With r²SCAN-D4//PBE0-D3(BJ), we obtain for the gas-phase reaction ScCl2(NiPr2) → ScCl2 + NiPr2 (remark: not checked against measurements) a bond dissociation enthalpy at 298 K of 367.1 kJ/mol. With harmonic transition-state theory on r²SCAN+rVV10//rev-vdW-DF2, we obtain for the reaction CH2CH* → CH2* + CH* on Al/Ni-terminated NiAl(110) (remark: the same calculation in rev-vdW-DF2 missed its lab check on barriers) a log10(kf/s⁻¹) at 200 °C of 1.1, a log10(kf/s⁻¹) at 300 °C of 3.2, a log10(kf/s⁻¹) at 400 °C of 4.7 and a log10 of the reverse reaction rate per site in s⁻¹ at unit coverages and 300 °C of 6.3. With r²SCAN + spin-orbit coupling, we obtain for BaNb4O6 (P4/mmm) (r2SCAN structure) a ⟨vF⟩ of 5.22 ×10⁵ m/s. Calculations on an N vacancy near the interface of Si2N2O on Si(001) (0.4 Å into the amorphous Si2N2O from interface 1, total charge +1, reaction: among the atoms of the N vacancy + H2, a step that breaks Si-Si and H-H and forms Si-H, Si-H and Si-H) with r2SCAN (remark: one path at one site in one model; a more direct path may be much lower; the H2 is bound to the site; the start is hardly a minimum; not checked against measurements) yield a forward activation energy of 0.00 eV. With r²SCAN on r²SCAN+rVV10 geometries, we obtain for a surface O atom (bonded to H and Si, and to Hf of the adsorbate; level with the adsorbate-free surface's top heavy atom) beside the adsorbed product of the step O-HfBr3* + NH3 → O-HfBr2(NH2)* + HBr (earlier: HfBr4 binds at O-H and loses Br as HBr) on α-cristobalite SiO2(101) with 4.9 single silanols per nm² (coverage 0.61 per nm²) (remark: the product may have lower forms) a ground-state Bader charge of O of -1.46 e and a Bader charge on core-ionised O, counting the hole's positive charge of -1.05 e. Calculations on a substitutional silver dopant in carbon (Fd-3m, no. 227) (neutral, 3 unpaired electrons) with r²SCAN + T-matrix (remark: not checked against measurements; leaves out scattering by the defect's spin or reorientation) yield a resonance frequency for phonon scattering of 5.4 THz. With HSE06 on r²SCAN geometries, we obtain for a Ga atom (bonded to 4 O; 2.78 Å from the defect) at interstitial H (charge -1; as a hydroxyl; nearest metals Ga at 2.2 Å, Ga at 2.3 Å, Ga at 2.6 Å, Zn at 2.7 Å and Ga at 2.8 Å) in a-InGaZnO₄ (cooling rate 270 K/ps) (remark: such values missed their lab check; a learned potential made the glass; metals trap two of the electrons, and in HSE06 such forms are almost never as stable as charge +1; includes a lasting rearrangement of the glass) a ⁷¹Ga C_Q of 28.4 MHz. With PW6B95-D3(BJ)//ωB97X-D3(BJ), we obtain for the gas-phase silylation SnCl4 + SiH2Cl2 → Sn(SiHCl2)Cl3 + HCl (remark: not checked against measurements) a ΔHr(T = 298 K) of 43.4 kJ/mol. With HSE06 on r²SCAN geometries, we obtain for an O atom (bonded to 3 In and 1 Ga at 1.92 to 2.45 Å) in a-InGaZnO (In:Ga:Zn = 2:1:1) (defect-free, quenched sample 3) (remark: such values missed their lab check; a learned potential made the glass) a ¹⁷O quadrupole coupling constant (C_Q) of 1.90 MHz. With RPA@PBEsol//r²SCAN+rVV10, we obtain for RuO₄ on the Si(100)-(2×1):Cl surface, one Cl on every dimer atom (coverage 0.85 per nm², intact) (remark: not checked against measurements; at best metastable, as a reacted form is lower in r2SCAN+rVV10; a bond of the surface opens) an energy of adsorption, negative when adsorption is favorable of -1.95 eV. With r²SCAN+rVV10, we obtain for an O atom (bonded to C) of intact adsorbed CO on monoclinic HfO₂(-111) hydroxylated to 2.3 bridged and 2.3 terminal OH groups/nm² (coverage 0.76 per nm²) an O-C bond distance of 1.12 Å and a perpendicular height above the outermost heavy atom of the adsorbate-free substrate of 1.6 Å. With HSE06, we obtain for copper at the aluminum position in aluminum antimonide (F-43m, no. 216) (charge -2) (remark: its small supercell probably lowers the symmetry) an isotropic on-site force constant of Cu of 5.1 eV/Å². Calculations on an O atom (bonded to 2 In and 1 Zn; to 3 In and 1 Zn without the defect; 2.52 Å from the defect) at an O vacancy holding two H (charge +2; as one H on metal and a hydroxyl; the missing O was bonded to 1 In, 1 Ga and 2 Zn; nearest metals Ga at 1.8 Å, Zn at 2.1 Å, In at 2.5 Å, Zn at 2.9 Å and Zn at 3.5 Å) in a-InGaZnO (In:Ga:Zn = 4:2:3) with LAK on r²SCAN geometries (remark: such values missed their lab check; a learned potential made the glass) yield a ¹⁷O quadrupole coupling constant (C_Q) of 4.57 MHz. With rev-vdW-DF2, we obtain for the elementary step COH* → OH* + C* on RhAl(110) with mixed Al/Rh termination (remark: this method missed its lab check) an ETS − EIS, with the adsorbed reactant as initial state of 0.99 eV. Calculations on H at an interstitial site in amorphous In-Ga-Zn oxide (In:Ga:Zn = 1:2:1 at. ratio) (171-atom sample no. 1, Fermi level at the conduction band minimum, against ½H2) with HSE06 (relaxed in HSE06) (remark: a learned potential made the glass; not checked against measurements; includes a lasting rearrangement of the glass) yield a formation energy of a hydroxyl with two nearby trapped electrons at the most stable site in charge state -1 of 0.22 eV. With ωB97M-V//ωB97X-D3(BJ), we obtain for dissociative electron attachment to gas-phase AsOCl yielding O⁻ and AsCl (remark: not checked against measurements) a thermochemical onset at 0 K of 3.65 eV.